Compound; Symmetry; Theory; Result
ordered YSc0.5In0.5N2; R-3m, no. 166; PBE; lowest ω_opt(Γ) (< 0 if imaginary) 88.04 cm-1
GeBiSbSe4; R3m; LDA; lowest ω_opt(Γ) (< 0 if imaginary) 47.28 cm-1
Ni2AsBi; P-6m2, no. 187; PET-OMat-S (machine-learned potential); lowest ω_opt(Γ) (< 0 if imaginary) 111.9 cm-1
PdAuSn8; C222; PET-OMAD-S (machine-learned potential); lowest ω_opt(Γ) (< 0 if imaginary) 37.22 cm-1
Sb2SeTe2; Pm, no. 6; MACE-MPA-0+D3(BJ) (machine-learned potential); lowest ω_opt(Γ) (< 0 if imaginary) 51.34 cm-1
BiInPCl; R3m, no. 160; PBE+D3(BJ); lowest ω_opt(Γ) (< 0 if imaginary) 56.63 cm-1
WGeSi; I4mm; PBEsol; lowest ω_opt(Γ) (< 0 if imaginary) 186.5 cm-1
ordered Ga0.2Al0.8P0.4Sb0.6; R3m, no. 160; SevenNet-l3i5 (machine-learned potential); lowest ω_opt(Γ) (< 0 if imaginary) 39.33 cm-1
SnPbI6; R3, no. 146; PBE+D3; lowest ω_opt(Γ) (< 0 if imaginary) 28.55 cm-1
AgSc2NaO4; C2/m, no. 12; PBEsol; lowest ω_opt(Γ) (< 0 if imaginary) 46.24 cm-1
HfTi2CN2; P-3m1, no. 164; LDA; lowest ω_opt(Γ) (< 0 if imaginary) 139.6 cm-1
ordered Hf0.5Ti0.5Ge0.5Si1.5; C2, no. 5; MACE-MPA-0 (machine-learned potential); lowest ω_opt(Γ) (< 0 if imaginary) 115.8 cm-1
ordered CuIn0.5Al0.5O2; P-3m1, no. 164; PBEsol; "lowest ω_opt(Γ) (< 0 if imaginary) 50.43 cm-1; mean clamped-ion dielectric constant 5.546"
AlFeMo; I4mm, no. 107; PBEsol; lowest ω_opt(Γ) (< 0 if imaginary) 248.0 cm-1
NiPt2Co; Pmmm, no. 47; PBE; lowest ω_opt(Γ) (< 0 if imaginary) 80.69 cm-1
NiPd2Co; Pmmm, no. 47; PET-OMat-S (machine-learned potential); lowest ω_opt(Γ) (< 0 if imaginary) 96.27 cm-1